Calculated properties

DFT (r2SCAN) gives TiRh₅ (Cmmm, no. 65) (under uniaxial strain of +1% in the [001] direction) a largest Ti–ligand distance in the first coordination shell of 2.720 Å and an average strain perpendicular to the loading direction of -0.324 %.

DFT (r2SCAN) predicts that orthorhombic TiPd martensite has a largest Ti–ligand distance in the first coordination shell of 3.027 Å.

DFT (r2SCAN) gives Ti₂VSi₃ (Amm2, no. 38) (external pressure of 4 GPa) a largest Ti–ligand distance in the first coordination shell of 2.878 Å and a relative volume variation of -2.438 %.

DFT (r2SCAN) predicts that C54 TiGe2 (Fddd) has a largest Ti–ligand distance in the first coordination shell of 2.913 Å.